Simulation summary

epsilon-tantalum nitride (P$\bar{6}$2m), H$_{\mathrm{N}}$ center, 1 in 18 by r²SCAN -> electronic density of states near the Fermi level (within about 0.4 eV) 0.164 states/eV per atom
Hf$_2$TaS$_4$Se$_2$ (P3m1), Fe$_{\mathrm{Ta}}$ center, 1 in 4 by HSEsol -> electronic density of states near the Fermi level (within about 0.4 eV) 0.146 states/eV per atom
WPt$_6$In (P4/mmm) by GGA-PBEsol -> electronic density of states near the Fermi level (within about 0.4 eV) 0.642 states/eV per atom
Ti2Mn2Rh2GaAl (P-4m2), neutral Ga vacancy, 32-atom cell by GGA-PBEsol (remark: doubtful: the average over energy may be far from the value at the Fermi level itself, and can even change the other way) -> electronic density of states near the Fermi level (within about 0.4 eV) 0.829 states/eV per atom, spin polarization near the Fermi level -34.95 %
TaFePt$_{14}$ (P4/mmm) by vdW-DF2 -> electronic density of states near the Fermi level (within about 0.4 eV) 1.057 states/eV per atom, spin polarization near the Fermi level -5.08 %, maximum atom-resolved spin moment 3.043 Bohr magnetons
CuAsSe (Pnma), Cu$_{\mathrm{i}}^{×}$ center, 24-atom cell by r²SCAN -> electronic density of states near the Fermi level (within about 0.4 eV) 0.147 states/eV per atom
A15 Ti$_3$Pt, Ge$_{\mathrm{Ti}}$ center, 1 in 24 by GGA-PBEsol -> electronic density of states near the Fermi level (within about 0.4 eV) 1.125 states/eV per atom
VPd (P4/nmm) by GGA-PBEsol -> electronic density of states near the Fermi level (within about 0.4 eV) 1.010 states/eV per atom